Within r2SCAN+rVV10//rev-vdW-DF2, adsorbed CH₃C(CH)NH₂ on Al/Ni-terminated NiAl(110) (remark: the same calculation in rev-vdW-DF2 missed its lab check) is found to have a formation energy (against CH4(g), NH3(g) and H2(g)) of 2.89 eV.
substitutional N on the O site in amorphous Ga-Zn-O (Ga:Zn = 1:5) (O site, originally CN = 3 with r(O–Ga) = 1.80, 1.82 Å and r(O–Zn) = 1.96 Å, EC − EF = 0, w.r.t. ½N₂ and ½O₂) was studied in DD-PBE0 (remark: a learned potential made the glass; not checked against measurements, and a related check on crystals missed; a single hole may be bound too weakly; one site in one model), where its formation energy (charge 0) equals 4.63 eV.